DFT results

gaseous ZrH, name: zirconium monohydride by B2GP-PLYP-D3(BJ)//ωB97X-D3(BJ) (remark: the doublet is spin-contaminated, so the true gap may differ much; a ground state's spin is unsure) => electronic energy of the S = 1/2 state relative to the S = 3/2 state 0.09 eV
gaseous Nb(O)Me⁻, quartet, anion of: methyloxoniobium by ωB97M-V//ωB97X-D3(BJ) (remark: the doublet is spin-contaminated, so the true gap may differ much; a ground state's spin is unsure) => electronic energy of the S = 1/2 state relative to the S = 3/2 state 0.00 eV
gaseous Ir(OH)⁻, quartet, anion of: hydroxoiridium by B2GP-PLYP-D3(BJ)//ωB97X-D3(BJ) (remark: a ground state's spin is unsure) => electronic energy of the S = 1/2 state relative to the S = 3/2 state 0.09 eV
gaseous Ta(OMe)⁻, quartet, anion of: methoxotantalum by r2SCAN-D4//ωB97X-D3(BJ) (remark: the doublet is spin-contaminated, so the true gap may differ much) => electronic energy of the S = 1/2 state relative to the S = 3/2 state 0.41 eV
gaseous RuMeF3⁻, quartet, anion of: trifluoro(methyl)ruthenium by PBE0-D3(BJ)//ωB97X-D3(BJ) => electronic energy of the S = 1/2 state relative to the S = 3/2 state 0.60 eV
gaseous CoCl2(PH3), name: dichloro(phosphine)cobalt by ωB97M-V//ωB97X-D3(BJ) (remark: the doublet is spin-contaminated, so the true gap may differ much) => electronic energy of the S = 1/2 state relative to the S = 3/2 state 0.61 eV
gaseous RuS2⁻, quartet, anion of: ruthenium disulfide by ωB97M-V//ωB97X-D3(BJ) (remark: a ground state's spin is unsure) => electronic energy of the S = 1/2 state relative to the S = 3/2 state 0.04 eV
gaseous Ir(OH)⁺, quartet, cation of: hydroxoiridium by B2GP-PLYP-D3(BJ)//ωB97X-D3(BJ) (remark: the doublet is spin-contaminated, so the true gap may differ much) => electronic energy of the S = 1/2 state relative to the S = 3/2 state 0.34 eV